Task: estimate the harmonic transition-state theory on optB88-vdW//rev-vdW-DF2 result for the reaction CH3CH2OH* → CH3CH2O* + H* on Rh(111) precovered with 3.0 CH2CHCH2 per nm² (1.01 nm² cell) (remark: the same calculation in rev-vdW-DF2 missed its lab check on clean surfaces' barriers).
Answer: log10 of the rate constant of the forward reaction in s⁻¹ at 200 °C 6.3, log10 of the rate constant of the forward reaction in s⁻¹ at 300 °C 7.3, log10 of the rate constant of the forward reaction in s⁻¹ at 400 °C 8.0 and lg(k_rev/s⁻¹) at 300 °C, site-normalised, unit coverages 6.6

Q: What does harmonic transition-state theory on r²SCAN+rVV10//rev-vdW-DF2 give for the reaction MoH2Cp2* + H* → MoH2(Cp)* + CpH* on Mo(111) (remark: the same calculation in rev-vdW-DF2 missed its lab check on barriers; an adsorbate's ring lies on the surface, and has nearly left its metal; the saddle is only one stage's, and another may be higher; the barrier may be far too high, as the path may not begin at the reactant's lowest pose; DFT didn't follow the whole path)?
A: The base-10 logarithm of the per-site forward rate constant in s⁻¹ at 200 °C and unit coverages is -7.8, the base-10 logarithm of the per-site forward rate constant in s⁻¹ at 300 °C and unit coverages is -4.1 and the base-10 logarithm of the per-site forward rate constant in s⁻¹ at 400 °C and unit coverages is -1.5.

Q: What does harmonic transition-state theory on rev-vdW-DF2 give for the reaction HCOOH* → COOH* + H* on Ru(0001) precovered with 5.9 CH3 per nm² (1.02 nm² cell) (remark: this method missed its lab check on clean surfaces' barriers)?
A: The log10 of the rate constant of the forward reaction in s⁻¹ at 200 °C is 8.9, the log10 of the rate constant of the forward reaction in s⁻¹ at 300 °C is 9.5, the log10 of the rate constant of the forward reaction in s⁻¹ at 400 °C is 9.9 and the lg(k_rev/s⁻¹) at 300 °C, site-normalised, unit coverages is 2.0.